r2SCAN+rVV10 predicts that the reaction N2H4(g) → N2H3* + H* (dissociative adsorption; N2H3 goes to the Ga atom and H to the N atom) at two top atoms that face each other across a trough (bare Ga and bare N) on bare GaN(10-10) (surface cell area 1.32 nm²) has a net Bader charge of the reacting Ga atom at the saddle point of 1.65 e and a net Bader charge of the reacting H atom at the saddle point of 0.50 e.

r2SCAN+rVV10 gives the etch step *GaF2 + F2(g) → *GaF2-F + F (on 1 P), where F is shared with Ga (F2 splitting its F-F bond; once the site has reacted with 2 F2) on clean (110) facet of GaP (1.25 nm² supercell) (remark: the molecule first splits at other atoms; the saddle covers only a later part of the step; charges from the smooth valence density) a net Bader charge on the Ga atom involved in the reaction at the transition state of 1.68 e and a net Bader charge on the P atom involved in the reaction at the transition state of 0.28 e.